Compound  Symmetry  Case  Theory  Remark  Result
Y$_2$Pd$_6$B  Fm$\bar{3}$m  neutral Pd-on-Y antisite, 36-atom cell, from the pure elements  DFT (r2SCAN)  -  formation energy 2.20 eV
YSc$_2$Ir$_3$  P4/mmm  (110)-oriented surface, 6.8 Å film  MGGAC  doubtful  density of states within about 0.2 eV of the Fermi level 0.533 states/eV per atom
BaCaRh2Ge2  P4mm  -  DFT-PBEsol  -  density of states within about 0.4 eV of the Fermi level 0.540 states/eV per atom
Cu2HfSe3  P21/m  sheet, 1 layer  vdW-DF-C09  -  calculated smallest direct gap 0.494 eV